Simulation summary

Ca2Pt3O8 [R-3m] by DD-r2SCANH with spin-orbit coupling -> excess of the least direct gap over the band gap by DD-r2SCANH 0.16 eV
LaSnO [P4/nmm] by r2SCAN+rVV10 -> density 6.27 g/cm³, energy above competing phases 51 meV/atom, cohesive energy 5.86 eV/atom, states at Fermi level 0.21 per eV per atom